DFT results

| Compound | System | Theory | Remark | Result |
|---|---|---|---|---|
| free pair of neutral chlorine and arsenic atoms | lowest-lying state found, measured from the free-atom dissociation limit | scalar-relativistic MP2 | not checked against measurements | interaction energy at a separation of 1.5 Å 7.390 eV; interaction energy at a separation of 1.6 Å 3.057 eV; interaction energy at a separation of 1.8 Å -1.328 eV; interaction energy at a separation of 2 Å -2.774 eV |
| homonuclear pair of neutral niobium atoms in isolation | lowest-lying state found, measured from the free-atom dissociation limit | scalar-relativistic MP2 | not checked against measurements | interaction energy at a separation of 1.1 Å 107.0 eV; interaction energy at a separation of 1.2 Å 61.93 eV; interaction energy at a separation of 1.3 Å 33.89 eV |
| an isolated pair of neutral Ti and Br atoms | lowest electronic state found, relative to the separate atoms | scalar-relativistic ωB97M-V | not checked against measurements | interaction energy at a separation of 0.6 Å 746.2 eV; interaction energy at a separation of 0.7 Å 459.5 eV; interaction energy at a separation of 0.8 Å 293.7 eV; interaction energy at a separation of 0.9 Å 188.7 eV; interaction energy at a separation of 1 Å 121.4 eV; interaction energy at a separation of 1.1 Å 79.15 eV |
| free pair of neutral nitrogen and antimony atoms | lowest-lying state found, measured from the free-atom dissociation limit | scalar-relativistic MP2 | not checked against measurements | interaction energy at a separation of 1 Å 62.94 eV; interaction energy at a separation of 1.1 Å 37.78 eV; interaction energy at a separation of 1.2 Å 21.09 eV; interaction energy at a separation of 1.3 Å 10.34 eV; interaction energy at a separation of 1.4 Å 3.636 eV; interaction energy at a separation of 1.5 Å -0.381 eV |
| free pair of neutral gallium and cesium atoms | lowest-lying state found, measured from the free-atom dissociation limit | scalar-relativistic r2SCAN | not checked against measurements | interaction energy at a separation of 0.7 Å 807.9 eV; interaction energy at a separation of 0.8 Å 489.3 eV; interaction energy at a separation of 0.9 Å 300.2 eV; interaction energy at a separation of 1 Å 190.3 eV; interaction energy at a separation of 1.1 Å 125.2 eV; interaction energy at a separation of 1.2 Å 84.72 eV |
| free pair of neutral helium and arsenic atoms | lowest-lying state found, measured from the free-atom dissociation limit | scalar-relativistic PBE0 | not checked against measurements | interaction energy at a separation of 0.7 Å 56.80 eV; interaction energy at a separation of 0.8 Å 34.40 eV; interaction energy at a separation of 0.9 Å 21.22 eV; interaction energy at a separation of 1 Å 13.43 eV; interaction energy at a separation of 1.1 Å 8.809 eV; interaction energy at a separation of 1.2 Å 6.044 eV |
| free pair of neutral bromine and tin atoms | lowest-lying state found, measured from the free-atom dissociation limit | scalar-relativistic LDA | not checked against measurements | interaction energy at a separation of 0.7 Å 863.6 eV; interaction energy at a separation of 0.8 Å 526.0 eV; interaction energy at a separation of 0.9 Å 321.1 eV; interaction energy at a separation of 1 Å 200.5 eV; interaction energy at a separation of 1.1 Å 128.6 eV; interaction energy at a separation of 1.2 Å 84.09 eV |
| an isolated pair of neutral Ne and Xe atoms | lowest electronic state found, relative to the separate atoms | scalar-relativistic ωB97M-V | the same calculation in r2SCAN missed its lab check on noble gases' repulsion below 80 eV | interaction energy at a separation of 0.2 Å 9626.7 eV; interaction energy at a separation of 0.25 Å 5935.0 eV; interaction energy at a separation of 0.3 Å 3941.2 eV; interaction energy at a separation of 0.35 Å 2753.7 eV; interaction energy at a separation of 0.4 Å 1964.7 eV; interaction energy at a separation of 0.45 Å 1422.2 eV |
| free pair of neutral strontium and bismuth atoms | lowest-lying state found, measured from the free-atom dissociation limit | scalar-relativistic MP2 | not checked against measurements; lacks spin-orbit coupling, which matters here | interaction energy at a separation of 1.8 Å 15.75 eV; interaction energy at a separation of 2 Å 7.724 eV; interaction energy at a separation of 2.2 Å 3.540 eV; interaction energy at a separation of 2.4 Å 1.509 eV |
| free pair of neutral arsenic and rubidium atoms | lowest-lying state found, measured from the free-atom dissociation limit | scalar-relativistic LDA | not checked against measurements | interaction energy at a separation of 0.3 Å 7859.6 eV; interaction energy at a separation of 0.35 Å 5289.8 eV; interaction energy at a separation of 0.4 Å 3688.2 eV; interaction energy at a separation of 0.45 Å 2626.9 eV; interaction energy at a separation of 0.5 Å 1933.2 eV; interaction energy at a separation of 0.6 Å 1086.3 eV |
| homonuclear pair of neutral chlorine atoms in isolation | lowest-lying state found, measured from the free-atom dissociation limit | scalar-relativistic r2SCAN | not checked against measurements | interaction energy at a separation of 0.45 Å 939.4 eV; interaction energy at a separation of 0.5 Å 704.0 eV; interaction energy at a separation of 0.6 Å 427.0 eV; interaction energy at a separation of 0.7 Å 279.0 eV; interaction energy at a separation of 0.8 Å 187.9 eV; interaction energy at a separation of 0.9 Å 123.2 eV |
| free pair of neutral neon and rhenium atoms | lowest-lying state found, measured from the free-atom dissociation limit | scalar-relativistic r2SCAN | not checked against measurements | interaction energy at a separation of 0.25 Å 7168.1 eV; interaction energy at a separation of 0.3 Å 4596.1 eV; interaction energy at a separation of 0.35 Å 3054.2 eV; interaction energy at a separation of 0.4 Å 2113.3 eV; interaction energy at a separation of 0.45 Å 1508.4 eV; interaction energy at a separation of 0.5 Å 1096.9 eV |
| free pair of neutral argon and cobalt atoms | lowest-lying state found, measured from the free-atom dissociation limit | scalar-relativistic Hartree-Fock | not checked against measurements | interaction energy at a separation of 0.2 Å 9224.4 eV; interaction energy at a separation of 0.25 Å 5760.5 eV; interaction energy at a separation of 0.3 Å 3748.6 eV; interaction energy at a separation of 0.35 Å 2510.5 eV; interaction energy at a separation of 0.4 Å 1744.8 eV; interaction energy at a separation of 0.45 Å 1259.4 eV |
| free pair of neutral tantalum and osmium atoms | lowest-lying state found, measured from the free-atom dissociation limit | scalar-relativistic Hartree-Fock | not checked against measurements | interaction energy at a separation of 0.45 Å 7333.3 eV; interaction energy at a separation of 0.5 Å 5150.7 eV; interaction energy at a separation of 0.6 Å 2598.2 eV; interaction energy at a separation of 0.7 Å 1402.7 eV; interaction energy at a separation of 0.8 Å 792.9 eV; interaction energy at a separation of 0.9 Å 460.1 eV |
| an isolated pair of neutral Pt and Bi atoms | lowest electronic state found, relative to the separate atoms | scalar-relativistic ωB97M-V | not checked against measurements | interaction energy at a separation of 0.45 Å 8358.2 eV; interaction energy at a separation of 0.5 Å 5827.9 eV; interaction energy at a separation of 0.6 Å 3082.0 eV; interaction energy at a separation of 0.7 Å 1751.2 eV; interaction energy at a separation of 0.8 Å 1035.5 eV; interaction energy at a separation of 0.9 Å 633.5 eV |
| free pair of neutral chlorine and bismuth atoms | lowest-lying state found, measured from the free-atom dissociation limit | scalar-relativistic CCSD(T) | not checked against measurements | interaction energy at a separation of 0.9 Å 270.9 eV |